Computed values

- monoclinic Zn2Si2P3Sb (C2): r2SCAN0 computed electronic band gap 2.36 eV